Simulation summary

GaAg2Ca3 [P4/mmm] / DFT-r2SCAN / E_form: -0.35 eV atom⁻¹